First-principles data

With MACE-MPA-0 (machine-learned potential), we obtain for the Pd₄Au₃ (010) surface (Immm, no. 71) (d_slab = 9.9 Å) a surface energy σ of 1.38 J/m^2.
Calculations on the Tl₂CdGeS₄ (001) surface (I4̄2m, no. 121) (d_slab = 16.2 Å) with HSE06 yield an electron affinity (EA) of 5.51 eV.
With PBEsol, we obtain for a V_Co⁰ center (site 1 of 2) in Sc₄Co₃Ga (P4/mmm, no. 123) (32-atom supercell) an electronic density of states near the Fermi level (within about 0.4 eV) of 0.595 states/eV per atom and a spin polarisation near the Fermi level of 5.39 %.
With rSCAN, we obtain for ordered In₀.₅Ga₀.₅Se (P4/mmm, no. 123) (remark: doubtful: it includes the strain energy of another functional's geometry) a mixing enthalpy with respect to Fm3̄m InSe and Fm3̄m GaSe of 13.70 meV/atom.
With r2SCAN, we obtain for a Bᵢ⁰ center in Hf₅Sn₃ (P6₃/mcm, no. 193) (32-atom supercell) an electronic density of states near the Fermi level (within about 0.4 eV) of 0.525 states/eV per atom.
Calculations on the LaCu₂F₆ (110) surface (C2/m, no. 12) (d_slab = 14.7 Å) with r2SCAN yield an electronic density of states near the Fermi level (within about 0.2 eV) of 0.407 states/eV per atom, a spin polarisation near the Fermi level of -100 % and a largest atomic spin magnetic moment of 0.464 Bohr magnetons.
Calculations on ordered Hf₀.₇₅Ti₀.₂₅Zr₂N (C2/m, no. 12) with SevenNet-l3i5 (machine-learned potential) yield a polycrystalline transverse sound velocity of 2.445 km/s and a Debye characteristic temperature from elastic data of 312.4 K.
Calculations on a Rh_Al⁰ center (next to 8 Rh) in Rh₃PtAl₄ (P4/mmm, no. 123) (32-atom supercell) with MGGAC yield an electronic density of states near the Fermi level (within about 0.4 eV) of 0.398 states/eV per atom.
With r2SCAN, we obtain for the Y₃PtAl₃Ge₂ (101̄0) surface (P6̄2m, no. 189) (d_slab = 6.0 Å) an electronic density of states near the Fermi level (within about 0.2 eV) of 0.297 states/eV per atom.
Calculations on K₅CuSb₂ (R3̄m, no. 166) with HSE06 yield a computed VBM–CBM gap of 1.52 eV.
Calculations on Pd substituting for Sn in Ti2Sn (P63/mmc) (25% Pd) with HSE06 yield an electronic density of states near the Fermi level (within about 0.4 eV) of 0.830 states/eV per atom.
With HSE06, we obtain for a neutral La vacancy (next to 2 S, 1 Sb and 3 Se) in La4SbSe2S (Imma) (32-atom cell, from the pure elements) (remark: doubtful: it includes the strain energy of another functional's geometry) a formation energy E_f of 2.42 eV.
Calculations on Y₄Ni₄Ga (C2/m, no. 12) with r2SCAN yield a mean interatomic distance between nickel and its 2 nearest neighbouring atoms of 2.451 Å.
With HSE06, we obtain for the Ba₂ZnIn (110) surface (Fm3̄m, no. 225) (d_slab = 14.5 Å) a computed VBM–CBM gap of 0.00 eV.
With r2SCAN, we obtain for CaNi₃Cu₂ (Cmmm, no. 65) an electronic density of states near the Fermi level (within about 0.4 eV) of 0.912 states/eV per atom.
Calculations on the FePd₃Cu (001) surface (Cmcm, no. 63) (d_slab = 7.7 Å) with PBEsol yield a mean nearest-neighbor separation of 2.536 Å, a height difference between the highest and lowest nuclei in the film of 5.802 Å and a shortest interatomic distance d_min of 2.499 Å.
Calculations on the RbCa₂Cl₅ (100) surface (Immm, no. 71) (d_slab = 6.3 Å) with PBEsol yield a computed direct gap Eg,dir of 3.971 eV.
With r2SCAN, we obtain for La2Cu3ZnSn4 (P-4m2) an a-axis length of 4.474 Å, a c-axis length of 10.91 Å, a calculated density of 7.673 g/cm³, a mean nearest-neighbor separation of 2.761 Å and a mean interatomic distance between zinc and its 4 nearest neighbouring atoms of 2.673 Å.
With rVV10, we obtain for a Cl_O center (site 2 of 2) in rhenium dioxide trifluoride (P2₁/c, no. 14) (site fraction 1/16) (remark: doubtful: the result may have an error that comes from the set-up or the analysis) a largest atomic spin magnetic moment of 0.402 Bohr magnetons.
Calculations on Ba₂RuAlO₆ (R3̄m, no. 166) with r2SCAN+D3(BJ) (remark: not the ground state) yield a computed largest energy gap near the Fermi level of 0.736 eV and a computed HOMO-LUMO gap of 0.736 eV.
Calculations on an Au_Cd center (site 2 of 3) in Cd₅HgO₆ (C2/m, no. 12) (site fraction 1/15) with PBEsol yield an electronic density of states near the Fermi level (within about 0.4 eV) of 0.070 states/eV per atom.
With MACE-MPA-0 (machine-learned potential), we obtain for MgCd₂SSe₂ (Cmc2₁, no. 36) a shear modulus (VRH average) of 15.29 GPa, a polycrystalline Young's modulus (Hill) of 41.08 GPa, a ν (Hill average) of 0.343, a polycrystalline longitudinal sound velocity of 3.829 km/s, a polycrystalline transverse sound velocity of 1.871 km/s and a Debye characteristic temperature from elastic data of 206.5 K.
Calculations on Ge substituting for Si (7-fold site) in Pd2AuSi4 (R-3m) (1 in 28) with PBEsol yield an electronic density of states near the Fermi level (within about 0.4 eV) of 0.308 states/eV per atom.
With r2SCAN, we obtain for a Ga_In center (8-fold site) in Ca₃Zn₈In₃ (C2/m, no. 12) (site fraction 1/6) an electronic density of states near the Fermi level (within about 0.4 eV) of 0.352 states/eV per atom.
Calculations on SrScCuTe₃ (Cmcm, no. 63) with r2SCAN yield a formation energy from the elements of -1.31 eV atom⁻¹.
Calculations on a Ge_Al center (next to 6 Al and 6 Rh) in Rh₂Al₅ (P6₃/mmc, no. 194) (site fraction 1/20) with SCAN (remark: doubtful: it includes the strain energy of another functional's geometry) yield a ΔE_sub of 1.58 eV.
Calculations on a Mg_Ag center in Y₂CrAgC (P4/mmm, no. 123) (site fraction 1/6) with r2SCAN yield an a-axis length of 5.035 Å, a c-axis length of 3.901 Å, a ⟨dNN⟩ (dopant site, 22-fold coordination) of 3.652 Å and a change in average atomic volume of 0.809 %.
Calculations on Ta₃Mo₄ (I4/mmm, no. 139) with PET-MAD-S 1.6 (machine-learned potential) yield a second-order elastic constant C44 of 77.19 GPa, a ν (Hill average) of 0.298, a polycrystalline longitudinal sound velocity of 4.787 km/s, a polycrystalline transverse sound velocity of 2.570 km/s and a Debye characteristic temperature from elastic data of 334.6 K.
Calculations on a V_Ni⁰ center (next to 4 Co, 2 Ni and 6 Pd) in Co₂Pd₅Ni₅ (C2/m, no. 12) (36-atom supercell) with PBEsol yield an electronic density of states near the Fermi level (within about 0.4 eV) of 1.286 states/eV per atom, a spin polarisation near the Fermi level of -57.07 %, a net μ_spin per cell of 25.89 Bohr magnetons and a largest atomic spin magnetic moment of 1.958 Bohr magnetons.
Calculations on Sr2Rh4InAs3 (P-4m2) with vdW-DF yield an electronic density of states near the Fermi level (within about 0.4 eV) of 0.603 states/eV per atom.
With r2SCAN, we obtain for a neutral Sn-on-Mg antisite in MgSn5 (P-62m) (36-atom cell) (remark: doubtful) an electronic density of states near the Fermi level (within about 0.4 eV) of 0.473 states/eV per atom.
With r2SCAN, we obtain for a Ni_Mg center (site 2 of 3) in wadsleyite (magnesium orthosilicate) (Imma, no. 74) (site fraction 1/16) a net μ_spin per cell of 2 Bohr magnetons and a largest atomic spin magnetic moment of 1.675 Bohr magnetons.